Computed values

Formula  Space group  Method  Average interband dielectric loss factor ε″ over the 800–2500 nm band
MoNZr  P4/nmm, tetragonal  r²SCAN  17
Ir2PtSn3Y3  P-62m, hexagonal  r²SCAN  21